According to PBEsol+DMFT, PbMnZnF$_{6}$ in P312, #149 has a largest paramagnetic-state d-shell local moment at long times of 4.917 Bohr magnetons and a largest instantaneous d-shell moment m$_{inst}$ of 4.925 Bohr magnetons.
At the PBEsol+DMFT level, MnCo$_{7}$ in Fm-3m, #225 shows a largest paramagnetic-state d-shell local moment at long times of 2.189 Bohr magnetons and a largest instantaneous d-shell moment m$_{inst}$ of 2.820 Bohr magnetons.